We ran ωB97M-V/SMD//B3LYP-D4 on the scission of the Si-N bond of Si(OH)3-NH2 (a Si3N4 model cluster) by NH2O⁻ in aqueous solution (associative attack at 1 molar etchant, with 3 more water molecules included explicitly) (remark: this method missed its lab check) and found that its ΔG of the reactant complex vs. separated reactants (25 °C) is -21.3 kJ/mol, its Gibbs energy of activation Δ‡G for TS1 measured from the isolated reactants (formation of the Si-O bond, 25 °C) is 16.2 kJ/mol, its free-energy difference at 25 °C (first intermediate, an adduct, minus separated reactants) is 6.3 kJ/mol, its G(TS2) − G(separated reactants) for H transfer at 25 °C is 23.3 kJ/mol, its Gibbs energy ΔG of the 2nd intermediate (addition complex) relative to the infinitely separated reactants at 25 °C is 1.7 kJ/mol and its Gibbs free energy of TS3 (H transfer) relative to the separated reactants at 25 °C is 2.9 kJ/mol.
When the reaction Ti(C6H6)2(g) + AlH3(N(CH3)3)(g) → TiAl(s) + 11/6 C6H6(g) + N(CH3)3(g) + CH4(g) is calculated with RPBE//rev-vdW-DF2 (remark: this method missed its lab check, putting depositions too far uphill), the ΔE_rxn (electronic) is -2.62 eV, the reaction free energy at 200 °C with each gas at 1 bar is -3.60 eV, the reaction free energy at 300 °C with each gas at 1 bar is -3.84 eV and the reaction free energy at 400 °C with each gas at 1 bar is -4.08 eV.
We ran transition-state theory on r²SCAN-D4//PBE0-D3(BJ) on the gas-phase reaction SiCl3(NHEt) → SiCl3(NH2) + C2H4 (remark: not checked against measurements) and found that its decadic logarithm of k∞ in s⁻¹ at a temperature of 200 °C is -18.3, its decadic logarithm of k∞ in s⁻¹ at a temperature of 300 °C is -12.7 and its decadic logarithm of k∞ in s⁻¹ at a temperature of 400 °C is -8.8.
When AlH2Cl adsorbate on Al3Ti(110), Al-terminated is calculated with optB88-vdW//rev-vdW-DF2 (remark: the same calculation in rev-vdW-DF2 missed its lab check), the ΔE_ads (negative for stable adsorption) is -1.84 eV and the E_f [reference phases: Al(s), HCl(g), H2(g)] is -2.23 eV.
We ran DFT-LDA on SrSnO3 crystallized in a perovskite lattice ((110)-oriented film under +2% biaxial strain, Pnma phase, pseudocubic axes with a ≤ b) (remark: the same calculation in r2SCAN+rVV10 missed its lab check; r2SCAN+rVV10 missed a lab check of how strain shifts anatase's soft mode) and found that its wavenumber of the soft transverse optical phonon polarised along a is 155 1/cm, its ω_soft (E ∥ b) is 155 1/cm, its wavenumber of the soft transverse optical phonon polarised along c is 120 1/cm, its relative contribution of the soft mode to the lattice dielectric constant along a is 0.13, its soft-mode fraction of the ionic dielectric constant along b is 0.13 and its soft-mode fraction of the ionic dielectric tensor component ε_ion,cc is 0.11.
When Te on C's site in 3C-SiC in F-43m (charge +2, no free-carrier scattering) is calculated with HSE06 (partly with r²SCAN force constants) + T-matrix and Boltzmann transport (remark: the same calculation in r2SCAN missed its lab check on dopants that give free carriers; the defect's scattering is probably a little low; may not be converged in the phonon mesh; rough, as it's largely extrapolated to long waves), the lattice thermal conductivity at room temperature for a defect concentration of 1 × 10²¹ cm⁻³ is 54.9 W m-1 K-1.
We ran r²SCAN+rVV10//rev-vdW-DF2 on CH3N(CH)NH2(a) → CH3NCH(a) + NH2(a) on the ruthenium (0001) surface (remark: not checked against measurements) and found that its reaction energy with each species adsorbed separately is -1.76 eV.
When F replacing O adjacent to C replacing Si in low quartz (SiO2) (charge -1, atom: F with 1 Si at 1.66 Å, part of the defect) is calculated with r²SCAN ΔSCF (remark: such values missed their lab check, which had only other elements), the ΔEB(F 1s) relative to F_O (q = +1) is -6.38 eV, the F 1s initial-state CLS vs. F_O (q = +1) is -6.16 eV and the core-hole screening contribution to the F 1s binding-energy shift with respect to substitutional F_O with charge +1 is -0.22 eV.
When an O vacancy (charge +1; the missing O was bonded to 1 In and 3 Zn; nearest metals Zn at 1.8 Å, Zn at 2.0 Å, Zn at 2.4 Å, In at 2.6 Å and Zn at 3.1 Å) in a-In-Zn-O (cation ratio In:Zn = 1:3) is calculated with LAK on r²SCAN geometries (remark: not checked against measurements; a learned potential made the glass; it may ionize in a larger cell; this form is never the stable one in HSE06), the standard deviation σ of the entire In, Ga and H hyperfine pattern in ESR is 13.2 mT, the standard deviation of the full EPR spectrum due to In, Ga and H hyperfine splittings excluding the largest-contributing nucleus is 11.4 mT and the effective fraction of the ~150-atom cell over which the spin is delocalised (participation ratio) is 0.099.
We ran PBE0-D3(BJ) on r²SCAN+rVV10 geometries on the reaction Ge-O + H2O → Ge-OH + H-O of one molecule with one Ge-O bond in GeO2 in non-crystalline form (one site chosen for a low-lying TS, d(Ge–O) = 1.75 Å, ∠Ge–O–Ge = 126°, 4 O on the attacked Ge, 2 Ge on the leaving O) (remark: not checked against measurements; a learned potential made the glass) and found that its energy of the pre-reaction complex relative to the gas-phase molecule and the bare glass is -0.61 eV.
We ran LAK ΔSCF on r²SCAN geometries on an O atom (bonded to 4 Hf at 2.14 to 2.81 Å and 1 Ta at 2.16 Å; 2.0 Å into the amorphous HfO2 from the electrode's outer plane) in a stack of TaN(001)/a-HfO2/TaN(001) MIM structure (remark: atoms' shifts narrowly missed their lab check; one small model of the interface; the shift's zero is unsure by a few tenths of an eV) and found that its ΔEB(O 1s) relative to the a-HfO2 average taken 3–5.5 Å from the metal electrode is -0.41 eV.
We ran LAK on r²SCAN geometries on hexagonal ZnO (P63mc) with I substituting for 2.78% of the O atoms (1.2×10²¹ cm⁻³) (periodically repeated neutral dopants, lattice constants fixed at the undoped r2SCAN values, no SOC) (remark: not checked against measurements) and found that its height of the Fermi level above the conduction band bottom is 1.171 eV.
When Cu at a substitutional site in face-centered cubic Al is calculated with r2SCAN meta-GGA (remark: the same calculation in PBEsol missed its lab check), the elastic dipole P, with Pij = P δij (positive for expansion of the host) is -3.1 eV.
We ran harmonic transition-state theory on RPBE//rev-vdW-DF2 on the reaction acac* → CH3C(CH)O* + CH3CO* on Ir(211) (acac: acetylacetonate) and found that its log10 kf(200 °C) in s⁻¹ is 6.5, its log10 kf(300 °C) in s⁻¹ is 7.6, its log10 kf(400 °C) in s⁻¹ is 8.5 and its log10 kb (s⁻¹ per site, unit coverages) at 300 °C is -0.1.
When an isolated Cl⁰–Tl⁰ atom pair (stationary Tl atom bombarded by Cl at the stated lab energy, classical treatment, repulsive wall only, lowest state found) is calculated with scalar-relativistic r²SCAN (remark: not checked against measurements), the stopping cross section due to elastic nuclear collisions at 117 eV is 133 eV Å², the stopping cross section due to elastic nuclear collisions at 352 eV is 246 eV Å², the stopping cross section due to elastic nuclear collisions at 1173 eV is 445 eV Å² and the stopping cross section due to elastic nuclear collisions at 3520 eV is 682 eV Å².
We ran BEEF-vdW on rescaled rev-vdW-DF2 geometries on substitutional C at the Ti site 1.8 Å below the Si-terminated C54-TiSi2(111) surface (unit cell with a < b < c, C leaves the site during geometry optimization) (remark: the same calculation in rev-vdW-DF2 missed its lab check on pure metals; the clean surface is partly reconstructed) and found that its E_sub (C from CH4(g) − 2 H2(g), Ti to Ti(s)) is 5.19 eV.